Calculated properties

Task: estimate the GGA-PBEsol result for cubic Ba2HfTiO6 [Fm-3m] (remark: doubtful: the cells may differ in a second way, such as a distortion that only some of them made, so their differences needn't come from the stated change).
Answer: density ρ 7.405 g/cm^3 and ⟨d_NN⟩ 2.167 Å